Calculated properties

Task: estimate the HSE06@PBE result for paraelectric LiNbO3 (R-3c, no. 167).
Answer: calculated smallest valence-to-conduction band gap at the same k-point 4.613 eV
In the lab, LiNbO3 (R3c) shows a smallest direct gap of 4.3 eV (single crystal, 298 K, direct transition).